WMo [Cmme, orthorhombic] | LDA | D(E) averaged from about 0.2 eV below to about 0.2 eV above E_F 0.529 states/eV per atom | mean Fermi speed 7.537 10⁵ m/s
CdHgI4 [P-4m2], S substituting for I (next to 2 Cd), 1 in 16 | PBE0 (remark: doubtful) | theoretical widest DOS gap near the Fermi level E_F 1.491 eV